Computed values

LiGaWMo2O8 in Cm by HSE06 -> theoretical band gap E$_{g}$ 2.80 eV
LuAgZn2Te4 in R3m by r²SCAN+rVV10 -> ΔH$_{f}$ -0.74 eV atom⁻¹
C$_{3}$HfTa$_{4}$ in R$\bar{3}$m by r²SCAN, intrinsic part, bands filled at 300 K -> intrinsic spin Hall conductivity calculated with r²SCAN -958 ħ/e S/cm, collinear spin Hall conductivity from r2SCAN with spins parallel to the spin current 23 ħ/e S/cm
AsSbSeTe$_{2}$ in R3m by r²SCAN+rVV10 -> total magnetic moment per atom 0.00 Bohr magnetons per atom
magnesium cobaltite in P2/m by r2SCAN -> BTE-calculated LTC along the a axis at room temperature using r2SCAN 35.98 W m⁻¹ K⁻¹, BTE-calculated b-direction phonon thermal conductivity κ$_{ph}$ at room temperature in r2SCAN 48.39 W m⁻¹ K⁻¹, κ$_{L}$ along c at room temperature (r2SCAN-BTE) 15.98 W m⁻¹ K⁻¹, Λ$_{50}$ at room temperature (phonon BTE, r2SCAN) 39.6 nm, average LTC at room temperature excluding isotope scattering, from r2SCAN Boltzmann transport calculations 33.10 W m⁻¹ K⁻¹, four-phonon (4ph) share of scattering among the phonons responsible for heat transport at room temperature from the Peierls–Boltzmann equation in r2SCAN 4.1 %
Ruddlesden–Popper O$_{10}$Sr$_{4}$V$_{3}$ by r2SCAN -> variation of reflectance R with polarisation at 633 nm 3 points, mean imaginary relative permittivity ε″ due to interband transitions in the 800–2500 nm range 3.9, average C$_{abs}$/V of a small sphere in water (λ = 700–1350 nm) 18.8 μm² per μm³, average C$_{abs}$/V of a small sphere in water (λ = 400–700 nm) 2.6 μm² per μm³
CsBaBi in Pnma by r2SCAN -> bulk modulus 16 GPa
Rb3PO4 in Pnma by r2SCAN (remark: without LO-TO splitting) -> highest phonon wavenumber at q = 0 (without LO–TO splitting) 1030 cm⁻¹
As$_{4}$In$_{6}$MgSe$_{4}$(111) slab in F$\bar{4}$3m by r²SCAN+rVV10 -> surface energy 0.79 J/m²
Be$_{3}$Se$_{2}$Te(100) slab in Imm2 by r²SCAN+rVV10 -> valence band maximum below the vacuum level 5.98 eV
N$_{2}$O$_{22}$W$_{9}$ in Cmmm by PBEsol -> V/N 13.3 Å³ per atom
GaGe$_{2}$LiN$_{4}$ in I$\bar{4}$ by r2SCAN -> V/N 10.9 Å³ per atom
Pd2PtS3 in P42/mmc by r2SCAN -> mass per unit volume 7.42 g/cm³, E$_{hull}$ (compound itself excluded from the hull) 4 meV/atom, cohesion energy 4.27 eV atom⁻¹
In$_{4}$Se$_{5}$Zn in P$\bar{3}$m1 by r2SCAN -> bulk modulus 21 GPa
niobium dioxide(100) slab in I4$_{1}$/a by r²SCAN+rVV10 -> surface energy 1.50 J/m²
Pt$_{2}$RhTh in P4/mmm, spin polarisation off by r²SCAN+rVV10 -> mass per unit volume 16.71 g/cm³, cohesion energy 7.08 eV atom⁻¹, electronic density of states at the Fermi level N(E$_{F}$) 0.661 per eV per atom